Simulation summary

According to r2SCAN, the (110) surface of tetragonal MnFeAs [P4/nmm] (ending in half a plane of Fe over MnAs) has a sphere-integrated magnetic moment of the topmost iron atoms of 2.78 μ_B and a sphere-integrated magnetic moment of the topmost manganese atoms of 3.99 μ_B. According to r2SCAN, the (100) surface of GdReB4 [Pbam] (ending in B (out of GdReB2) over B, GdReB (out of GdReB2) and B) has a sphere-integrated magnetic moment of the topmost gadolinium atoms of 6.98 μ_B. According to r2SCAN+U, a (110) slab of spinel zinc chromite (top layer half a plane of O, then half a plane of Cr, half a plane of O and ZnCrO2) has a sphere-integrated magnetic moment of the topmost chromium atoms of 2.14 μ_B. According to r2SCAN+U, a (100) slab of FeIn3Ti2O10 [P21] (top layer O, then O and 2 O) has a sphere-integrated magnetic moment of the topmost iron atoms of 3.77 μ_B. According to r2SCAN, a (11-20) slab of Sr4IrO6 [R-3c] (top layer 2 Sr, then 2 O) has a sphere-integrated magnetic moment of the topmost iridium atoms of 0.46 μ_B. According to r2SCAN, a (101) slab of UNi2Ge2 [I4/mmm] (top layer half a plane of U, then Ni) has a sphere-integrated magnetic moment of the topmost uranium atoms of 2.44 μ_B. At the r2SCAN level, a (110) slab of Ni2Co3O8 [C2/m] (top layer O, then O and Ni) shows a sphere-integrated magnetic moment of the topmost oxygen atoms of 0.40 μ_B, a sphere-integrated magnetic moment of the topmost nickel atoms of 1.42 μ_B and a sphere-integrated magnetic moment of the topmost cobalt atoms of 0.54 μ_B. At the r2SCAN level, the (001) surface of Sr2RhO4 [I41/acd] (ending in O over Sr) shows a sphere-integrated magnetic moment of the topmost rhodium atoms of 0.52 μ_B. At the r2SCAN level, a (10-11) slab of D019 Mn3Ga [P63/mmc] (top layer 2 Mn, then MnGa) shows a sphere-integrated magnetic moment of the topmost manganese atoms of 3.98 μ_B. At the r2SCAN level, a (010) slab of PuCoAl [Amm2] (top layer Pu, then Co) shows a sphere-integrated magnetic moment of the topmost plutonium atoms of 4.98 μ_B and a sphere-integrated magnetic moment of the topmost cobalt atoms of 1.20 μ_B. According to r2SCAN+rVV10, a (001) slab of K2MoOCl5 (potassium oxopentachloromolybdate(V)) [Pnma] (top layer Cl, then OCl and Cl) has a sphere-integrated magnetic moment of the topmost molybdenum atoms of 0.38 μ_B. According to r2SCAN, a (111) slab of cubic perovskite BaVO3 (top layer half a plane of V, then BaO3) has a sphere-integrated magnetic moment of the topmost vanadium atoms of 0.53 μ_B. According to r2SCAN, the (11-2) surface of Ca2FeRhO6 [P-1] (ending in half a plane of O over Ca2FeRhO2) has a sphere-integrated magnetic moment of the topmost rhodium atoms of 0.64 μ_B and a sphere-integrated magnetic moment of the topmost iron atoms of 3.37 μ_B. According to r2SCAN+U, a (0001) slab of La2MgVO6 [R-3] (top layer half a plane of Mg, then LaO3) has a sphere-integrated magnetic moment of the topmost vanadium atoms of 0.73 μ_B. At the r2SCAN level, a (010) slab of SmMnSi2 [Cmcm] (top layer Si, then Sm) (remark: 4f moments left out) shows a sphere-integrated magnetic moment of the topmost manganese atoms of 3.31 μ_B. At the r2SCAN level, the (101) surface of MgMnRh4Ga2 [P4/mmm] (ending in half a plane of MgMn over 2 Rh) shows a sphere-integrated magnetic moment of the topmost manganese atoms of 4.11 μ_B. At the r2SCAN level, a (113) slab of Co3Ni8 [C2/m] (top layer Co3Ni8, then Co3Ni8) shows a sphere-integrated magnetic moment of the topmost nickel atoms of 0.84 μ_B and a sphere-integrated magnetic moment of the topmost cobalt atoms of 2.04 μ_B. At the r2SCAN+U+rVV10 level, a (01-1) slab of CoSeO4·5H2O [P-1] (top layer H (out of OH3), then H (out of OH), O, half a plane of O, H, H, half a plane of O, O (out of OH), SeH, OH2 (out of OH3) and H) shows a sphere-integrated magnetic moment of the topmost cobalt atoms of 2.61 μ_B. According to r2SCAN, a (112) slab of tetragonal chromium monoboride [I41/amd] (top layer B, then Cr) has a sphere-integrated magnetic moment of the topmost chromium atoms of 0.51 μ_B. According to r2SCAN+rVV10, a (001) slab of Cs4MnAs2S8 [P-1] (top layer Cs, then MnS) has a sphere-integrated magnetic moment of the topmost manganese atoms of 4.18 μ_B. According to r2SCAN, a (001) slab of Rb2Cu(H2P2O7)2·2H2O [P-1] (top layer O, then H) has a sphere-integrated magnetic moment of the topmost copper atoms of 0.75 μ_B. According to r2SCAN, a (001) slab of Ti3As [P42/n] (top layer Ti (out of TiAs), then As (out of TiAs) and Ti) has a sphere-integrated magnetic moment of the topmost titanium atoms of 0.60 μ_B. According to r2SCAN, a (101) slab of TmFe2Si2 [I4/mmm] (top layer half a plane of Tm, then Fe) (remark: 4f moments left out) has a sphere-integrated magnetic moment of the topmost iron atoms of 2.44 μ_B. According to r2SCAN+U+rVV10, the (40-1) surface of FeNF2 [C2/m] (ending in F over Fe) has a sphere-integrated magnetic moment of the topmost iron atoms of 3.42 μ_B.